r2SCAN predicts that CaIrB in P-6m2, no. 187 has a net magnetic moment μ of 0.0 μ_B/atom.
rev-vdW-DF2 gives PtTe2Br6 in P-1, no. 2 a net magnetic moment μ of 0.0 μ_B/atom.